Simulation summary

Compound & System & Functional & Remark & Shortest Ni-Cu bond length between adsorbate and surface [Å] \\
\hline
bis(1-dimethylamino-2-propoxo)nickel adsorbed on bare Cu(111) & coverage 0.67 per nm², intact & rev-vdW-DF2 & partly dissociated, with a bond stretched by over 18% & 2.43 \\